According to Boltzmann equation in r²SCAN, monazite-type LaAsO4 (#14) has a share of the lattice thermal conductivity that is tunnelling between modes at 300 K by the Boltzmann equation in r2SCAN of 13.82 %, a ratio of the best direction's lattice thermal conductivity to the worst's at 300 K by the Boltzmann equation in r2SCAN of 1.30, a lattice thermal conductivity in its worst direction at 300 K by the Boltzmann equation in r2SCAN of 2.39 W/(m K), a mean width of the phonons, as a share of their frequency, at 300 K by the Boltzmann equation in r2SCAN of 2.29 % and a mean lattice thermal conductivity in r2SCAN at 300 K of 2.67 W/(m K). At the Boltzmann equation in r²SCAN level, Ba3Sn2O7 (I4/mmm) shows a share of the lattice thermal conductivity that is tunnelling between modes at 300 K by the Boltzmann equation in r2SCAN of 5.46 %, a ratio of the lattice thermal conductivity in r2SCAN at 300 K in the best direction to that in the worst of 1.88, a lattice thermal conductivity in r2SCAN at 300 K in the worst direction of 3.32 W/(m K), a mean width of the phonons, as a share of their frequency, in r2SCAN at 300 K of 2.3 % and a mean lattice thermal conductivity at 300 K by the Boltzmann equation in r2SCAN of 5.28 W/(m K).